According to PBE, Mg8S4Te3Se (P3m1) has a formation energy from the elements of -1.15 eV per atom.
At the PBEsol level, Zr2Co2AsSb (R3m) shows a formation energy from the elements of -0.87 eV per atom.
At the PBE level, O6 Pb1 Si1 Ti2 (P4/mmm) (remark: doubtful: it includes the strain energy of another functional's geometry) shows a formation energy from the elements of -2.11 eV per atom.
At the AM05 level, Cu4SeTe3 (P-6m2) (remark: doubtful: it includes the strain energy of another functional's geometry) shows a formation energy from the elements of 0.02 eV per atom.